DFT results

With transition-state theory on optB88-vdW//r2SCAN+rVV10 (no better than guessing on published processes), we obtain for the initial uptake of trimethylaluminium after the inhibitor acetic acid (100 Pa; a layer with a one-molecule gap in each cell wherever it stays) on clean (111) surface of copper in comparison with amorphous SiO₂ bearing 4.1 OH per square nanometer (10 Pa precursor partial pressure) (remark: r2SCAN+rVV10 missed its lab check on sticking probabilities; first steps on ideal surfaces, not a film's selectivity; one patch of a glass that a learned potential made; the slab has a lower form; this approach missed its lab check on selectivity; uptake on Cu(111) is rough; uptake on SiO2 may be too low) a log10[uptake rate on Cu(111) / uptake rate on SiO₂] at 150 °C of -1.0.